Compound & Space group & Theory & Result \\
\hline
Sc5Fe2Ag & I4/mcm & r2SCAN & main component Vzz of the EFG tensor at Fe 3.73 ×10²¹ V/m²; EFG asymmetry parameter η at the Fe site 0.29; main component Vzz of the EFG tensor at Ag 3.50 ×10²¹ V/m²; EFG asymmetry parameter η at the Ag site 0.00 \\
NaEuIrH6 & F-43m & r2SCAN & main component Vzz of the EFG tensor at Na 0.00 ×10²¹ V/m²; main component Vzz of the EFG tensor at Eu 0.00 ×10²¹ V/m²; main component Vzz of the EFG tensor at Ir 0.00 ×10²¹ V/m²; main component Vzz of the EFG tensor at H 1.12 ×10²¹ V/m²; EFG asymmetry parameter η at the H site 0.17; absolute value of eQV_zz/h at the hydrogen nucleus 0.078 MHz \\
CdBeTe2 & P-4m2 & r2SCAN+rVV10 & main component Vzz of the EFG tensor at Cd -5.21 ×10²¹ V/m²; EFG asymmetry parameter η at the Cd site 0.00; main component Vzz of the EFG tensor at Be 0.105 ×10²¹ V/m²; EFG asymmetry parameter η at the Be site 0.00; absolute value of eQV_zz/h at the beryllium nucleus 0.134 MHz; highest pure quadrupole resonance frequency of beryllium 0.067 MHz \\
Cs4LiCa3Br12 & Im-3m & r2SCAN+rVV10 & main component Vzz of the EFG tensor at Cs -1.54 ×10²¹ V/m²; EFG asymmetry parameter η at the Cs site 0.00; absolute value of eQV_zz/h at the cesium nucleus 0.128 MHz; highest pure quadrupole resonance frequency of cesium 0.027 MHz; main component Vzz of the EFG tensor at Li 0.00 ×10²¹ V/m²; main component Vzz of the EFG tensor at Ca 0.04 ×10²¹ V/m² \\
La3NiAg & C2/m & r2SCAN & main component Vzz of the EFG tensor at Ni 9.17 ×10²¹ V/m²; EFG asymmetry parameter η at the Ni site 0.90; absolute value of eQV_zz/h at the nickel nucleus 35.9 MHz; highest pure quadrupole resonance frequency of nickel 20.3 MHz; main component Vzz of the EFG tensor at Ag -5.16 ×10²¹ V/m²; EFG asymmetry parameter η at the Ag site 0.86 \\
NaTlGeO4 & Pnma & r2SCAN & main component Vzz of the EFG tensor at Ge -4.89 ×10²¹ V/m²; EFG asymmetry parameter η at the Ge site 0.67; absolute value of eQV_zz/h at the germanium nucleus 23.2 MHz; highest pure quadrupole resonance frequency of germanium 3.72 MHz \\
LuCdSn & I4/mmm & r2SCAN & main component Vzz of the EFG tensor at Lu 5.71 ×10²¹ V/m²; EFG asymmetry parameter η at the Lu site 0.00; absolute value of eQV_zz/h at the lutetium nucleus 482 MHz; highest pure quadrupole resonance frequency of lutetium 103 MHz; main component Vzz of the EFG tensor at Cd 3.35 ×10²¹ V/m²; EFG asymmetry parameter η at the Cd site 0.76 \\
Sr2Pd3Ge & R-3m & r2SCAN & main component Vzz of the EFG tensor at Sr 2.32 ×10²¹ V/m²; EFG asymmetry parameter η at the Sr site 0.00; absolute value of eQV_zz/h at the strontium nucleus 17.1 MHz; highest pure quadrupole resonance frequency of strontium 2.85 MHz; main component Vzz of the EFG tensor at Pd -7.80 ×10²¹ V/m²; EFG asymmetry parameter η at the Pd site 0.25 \\
Pd5CuZn2 & Pbam & r2SCAN & main component Vzz of the EFG tensor at Cu 0.33 ×10²¹ V/m²; EFG asymmetry parameter η at the Cu site 0.48; absolute value of eQV_zz/h at the copper nucleus 1.77 MHz; highest pure quadrupole resonance frequency of copper 0.917 MHz; main component Vzz of the EFG tensor at Zn 1.13 ×10²¹ V/m²; EFG asymmetry parameter η at the Zn site 0.02 \\
BaPdAuSn2 & P4/nmm & r2SCAN & main component Vzz of the EFG tensor at Ba 1.61 ×10²¹ V/m²; EFG asymmetry parameter η at the Ba site 0.00; absolute value of eQV_zz/h at the barium nucleus 9.16 MHz; highest pure quadrupole resonance frequency of barium 4.58 MHz; main component Vzz of the EFG tensor at Pd 5.51 ×10²¹ V/m²; EFG asymmetry parameter η at the Pd site 0.00 \\
Sc3PdCu8 & P3m1 & r2SCAN & main component Vzz of the EFG tensor at Pd 1.23 ×10²¹ V/m²; EFG asymmetry parameter η at the Pd site 0.00; absolute value of eQV_zz/h at the palladium nucleus 19.7 MHz; highest pure quadrupole resonance frequency of palladium 5.90 MHz \\
BaAu3Al & Immm & r2SCAN & main component Vzz of the EFG tensor at Ba 5.40 ×10²¹ V/m²; EFG asymmetry parameter η at the Ba site 0.08; absolute value of eQV_zz/h at the barium nucleus 30.8 MHz; highest pure quadrupole resonance frequency of barium 15.4 MHz; main component Vzz of the EFG tensor at Al 1.30 ×10²¹ V/m²; EFG asymmetry parameter η at the Al site 0.13 \\
Ag5F2 & C2/m & r2SCAN & main component Vzz of the EFG tensor at F 8.37 ×10²¹ V/m²; EFG asymmetry parameter η at the F site 0.14 \\
La2In3Sn & Pmm2 & r2SCAN & main component Vzz of the EFG tensor at Sn -11.5 ×10²¹ V/m²; EFG asymmetry parameter η at the Sn site 0.14 \\
Sc5Ru4Pb & P4/mmm & r2SCAN & main component Vzz of the EFG tensor at Pb -20.9 ×10²¹ V/m²; EFG asymmetry parameter η at the Pb site 0.00 \\
Hf3N2 & R-3c & r2SCAN & main component Vzz of the EFG tensor at Hf 16.3 ×10²¹ V/m²; EFG asymmetry parameter η at the Hf site 0.35; absolute value of eQV_zz/h at the hafnium nucleus 1329 MHz; highest pure quadrupole resonance frequency of hafnium 281 MHz; main component Vzz of the EFG tensor at N -0.89 ×10²¹ V/m²; EFG asymmetry parameter η at the N site 0.00 \\
Mn2Pd5Zn & Pbam & r2SCAN & main component Vzz of the EFG tensor at Mn -0.76 ×10²¹ V/m²; EFG asymmetry parameter η at the Mn site 0.56; absolute value of eQV_zz/h at the manganese nucleus 6.04 MHz; highest pure quadrupole resonance frequency of manganese 1.72 MHz; main component Vzz of the EFG tensor at Zn 2.17 ×10²¹ V/m²; EFG asymmetry parameter η at the Zn site 0.28 \\
Cs6Br2Cl3F & C2/m & r2SCAN+rVV10 & main component Vzz of the EFG tensor at Br 0.76 ×10²¹ V/m²; EFG asymmetry parameter η at the Br site 0.20; absolute value of eQV_zz/h at the bromine nucleus 5.71 MHz; highest pure quadrupole resonance frequency of bromine 2.87 MHz; main component Vzz of the EFG tensor at F -0.67 ×10²¹ V/m²; EFG asymmetry parameter η at the F site 0.56 \\
BaFe2P2 & I4/mmm & r2SCAN & main component Vzz of the EFG tensor at P 0.31 ×10²¹ V/m²; EFG asymmetry parameter η at the P site 0.66 \\
Nb4OTe9I4 & C2/c & r2SCAN+rVV10 & main component Vzz of the EFG tensor at O 2.21 ×10²¹ V/m²; EFG asymmetry parameter η at the O site 0.27; absolute value of eQV_zz/h at the oxygen nucleus 1.37 MHz; highest pure quadrupole resonance frequency of oxygen 0.404 MHz \\
K5AgO2Se & P4/mmm & r2SCAN+rVV10 & main component Vzz of the EFG tensor at Se 0.45 ×10²¹ V/m²; EFG asymmetry parameter η at the Se site 0.00 \\
Zn17Ga2 & R-3m & r2SCAN & main component Vzz of the EFG tensor at Ga -3.11 ×10²¹ V/m²; EFG asymmetry parameter η at the Ga site 0.00; absolute value of eQV_zz/h at the gallium nucleus 12.9 MHz; highest pure quadrupole resonance frequency of gallium 6.43 MHz \\
Ti3AuGa2 & P4/mmm & r2SCAN & main component Vzz of the EFG tensor at Ga -8.56 ×10²¹ V/m²; EFG asymmetry parameter η at the Ga site 0.00; absolute value of eQV_zz/h at the gallium nucleus 35.4 MHz; highest pure quadrupole resonance frequency of gallium 17.7 MHz \\
Pt5Ge & C2/m & r2SCAN & main component Vzz of the EFG tensor at Ge 4.15 ×10²¹ V/m²; EFG asymmetry parameter η at the Ge site 0.55; absolute value of eQV_zz/h at the germanium nucleus 19.7 MHz; highest pure quadrupole resonance frequency of germanium 3.19 MHz \\
AgRuO3 & R-3c & r2SCAN & main component Vzz of the EFG tensor at O -4.95 ×10²¹ V/m²; EFG asymmetry parameter η at the O site 0.17; absolute value of eQV_zz/h at the oxygen nucleus 3.06 MHz; highest pure quadrupole resonance frequency of oxygen 0.913 MHz \\
KNpCl6 & R-3 & r2SCAN+rVV10 & main component Vzz of the EFG tensor at K -0.31 ×10²¹ V/m²; EFG asymmetry parameter η at the K site 0.25; absolute value of eQV_zz/h at the potassium nucleus 0.457 MHz; highest pure quadrupole resonance frequency of potassium 0.231 MHz; main component Vzz of the EFG tensor at Cl 6.14 ×10²¹ V/m²; EFG asymmetry parameter η at the Cl site 0.54 \\
Ag2GeTe3 & Cc & r2SCAN+rVV10 & main component Vzz of the EFG tensor at Ge -5.70 ×10²¹ V/m²; EFG asymmetry parameter η at the Ge site 0.88; absolute value of eQV_zz/h at the germanium nucleus 27.0 MHz; highest pure quadrupole resonance frequency of germanium 4.20 MHz \\
NaYSiS4 & P2_1 & r2SCAN & main component Vzz of the EFG tensor at Na 0.23 ×10²¹ V/m²; EFG asymmetry parameter η at the Na site 0.25; absolute value of eQV_zz/h at the sodium nucleus 0.588 MHz; highest pure quadrupole resonance frequency of sodium 0.297 MHz; main component Vzz of the EFG tensor at Y -3.89 ×10²¹ V/m²; EFG asymmetry parameter η at the Y site 0.88 \\
Zr10Ge6C & P-31m & r2SCAN & main component Vzz of the EFG tensor at Ge 8.67 ×10²¹ V/m²; EFG asymmetry parameter η at the Ge site 0.70; absolute value of eQV_zz/h at the germanium nucleus 41.1 MHz; highest pure quadrupole resonance frequency of germanium 6.57 MHz; main component Vzz of the EFG tensor at C -0.29 ×10²¹ V/m²; EFG asymmetry parameter η at the C site 0.00 \\
SrAg2O4 & I41/a & r2SCAN & main component Vzz of the EFG tensor at Ag 3.26 ×10²¹ V/m²; EFG asymmetry parameter η at the Ag site 0.50; main component Vzz of the EFG tensor at Sr 0.28 ×10²¹ V/m²; EFG asymmetry parameter η at the Sr site 0.00; absolute value of eQV_zz/h at the strontium nucleus 2.06 MHz; highest pure quadrupole resonance frequency of strontium 0.343 MHz \\
K2Cd(N3)4 & C2/m & r2SCAN & main component Vzz of the EFG tensor at K 0.69 ×10²¹ V/m²; EFG asymmetry parameter η at the K site 0.13; absolute value of eQV_zz/h at the potassium nucleus 1.01 MHz; highest pure quadrupole resonance frequency of potassium 0.506 MHz; main component Vzz of the EFG tensor at Cd 6.77 ×10²¹ V/m²; EFG asymmetry parameter η at the Cd site 0.19 \\
C7H7NO4S & P2_1/c & r2SCAN+rVV10 & main component Vzz of the EFG tensor at N -2.37 ×10²¹ V/m²; EFG asymmetry parameter η at the N site 0.07; absolute value of eQV_zz/h at the nitrogen nucleus 1.17 MHz; highest pure quadrupole resonance frequency of nitrogen 0.900 MHz; main component Vzz of the EFG tensor at S -1.73 ×10²¹ V/m²; EFG asymmetry parameter η at the S site 0.43 \\